Computed values

We ran DFT (PBEsol) on an ultrathin sheet of TiPbCl₆ (R3, No. 146) (1 layer) (remark: doubtful) and found that its electron affinity is 5.5 eV.
When the (0001) surface plane of corundum-type indium sesquioxide (7.3 Å film) is calculated with PBE+D3, the electron affinity is 5.1 eV. Measurements on In2O3 (Ia-3) find an electron affinity of 4.5 eV.
When the (100) surface of Y2Si3N4O3 (P-421m) (7.6 Å film) is calculated with PBE0@PBE, the electron affinity is 2.2 eV.
When the (110) surface plane of chalcopyrite copper indium selenide (I4̄2d, No. 122) (10.2 Å film) is calculated with r2SCAN meta-GGA, the electron affinity is 4.3 eV. Experimentally, CuInSe2 (chalcopyrite, I-42d) has an electron affinity of 4.58 eV (300 K).
We ran WC on the (100) surface plane of ordered GaAs₀.₄Sb₀.₆ (Imm2, No. 44) (4.2 Å film) and found that its electron affinity is 3.7 eV.
When the (112̄0) surface plane of ordered Cd₀.₅Zn₀.₅Se (P3m1, No. 156) (6.2 Å film) is calculated with HSE06@PBE, the electron affinity is 3.6 eV.
When the (0001) surface plane of alpha-quartz silicon dioxide (5.5 Å film) is calculated with DFT (PBEsol), the electron affinity is 4.9 eV. When SiO2 (amorphous) is measured, the electron affinity is 0.9 eV (300 K, approximate).
We ran PW91 on the (110) surface plane of indium(III) antimonide-I (4.7 Å film) and found that its electron affinity is 3.6 eV. Experimentally, it has an electron affinity of 4.59 eV (single crystal, (110) face, photoelectric threshold minus gap).
When the (101̄0) surface plane of AgKBr₂ (P3̄m1, No. 164) (14.7 Å film) is calculated with PBE+D3, the electron affinity is 3.3 eV.
We ran DFT-LDA on an ultrathin sheet of InSbSe₃ (R3m, No. 160) (2 layers) (remark: doubtful) and found that its electron affinity is 5.5 eV.
We ran LAK on the (110) surface plane of Pb₃S₂Se (I4/mmm, No. 139) (9.0 Å film) and found that its electron affinity is 3.2 eV.
When the (110) surface plane of B1 barium sulphide (11.4 Å film) is calculated with HSE06 hybrid DFT, the electron affinity is 1.8 eV. When BaS (cubic, Fm-3m) is measured, the electron affinity is 0.84 eV (800 K).
When the (010) surface plane of ordered Hf₀.₅Zr₀.₅O₂ (Pc, No. 7) (5.0 Å film) is calculated with DFT-LDA, the electron affinity is 4.1 eV.
When the (010) surface plane of AlGaIn₂N₄ (Cm, No. 8) (8.4 Å film) is calculated with BLYP, the electron affinity is 4.2 eV.
We ran HSE06 hybrid DFT on a sheet of 3R-MoS2 (R3m) (2 layers) (remark: doubtful) and found that its electron affinity is 4.1 eV. When MoS2 (P63/mmc) is measured, the electron affinity is 4 eV.
We ran r2SCAN meta-GGA on an ultrathin sheet of ordered PtS₀.₅Se₁.₅ (Pm, No. 6) (1 layer) (remark: doubtful) and found that its electron affinity is 4.3 eV.
When the (001) surface plane of BiRbO₂ (C2/c, No. 15) (7.6 Å film) is calculated with DFT (PBEsol), the electron affinity is 2.4 eV.
When the (10-10) surface of wurtzite AlN (P63mc) (8.1 Å film) is calculated with SCAN, the electron affinity is 2.9 eV. When AlN (P63mc) is measured, the electron affinity is 1.9 eV.
When the (100) surface plane of BiNa₃O₄ (I4̄2m, No. 121) (10.5 Å film) is calculated with DFT (PBE), the electron affinity is 5.0 eV.
When an ultrathin sheet of indium(II) selenide is calculated with DFT (PBE), the electron affinity is 3.8 eV.
When the (110) surface plane of ordered In₀.₅Ga₀.₅N (I4̄2d, No. 122) (6.8 Å film) is calculated with DFT (PBE), the electron affinity is 4.6 eV.
When the (112̄0) surface plane of LaRbS₂ (R3̄m, No. 166) (8.5 Å film) is calculated with HSE06 hybrid DFT, the electron affinity is 1.4 eV.
When the (0001) surface of Mg2Pt3O8 (R-3m) (14.5 Å film) is calculated with DFT (PBEsol), the electron affinity is 5.4 eV.
When an ultrathin sheet of chromium dibromide (C2/m, No. 12) (4 layers) is calculated with DFT (PBEsol) (remark: not the ground state), the electron affinity is 4.6 eV.